{"compound": "RuCoNiAl", "space_group": "F-43m", "method": "PBE", "mean atomic volume [Å3/atom]": 12}
{"compound": "HfZr2TiO8", "space_group": "I-4", "method": "PBE", "computed direct band gap [eV]": 3.520}
{"compound": "Te3MoO12", "space_group": "Im-3m", "method": "SCAN", "remark": "doubtful", "hole effective mass m_h* harmonically averaged over directions [m0]": 1.266}
{"compound": "CsLaZr2Se6", "space_group": "P-6m2", "method": "AM05", "DOS within ~0.2 eV of E_F [states/eV per atom]": 0.289}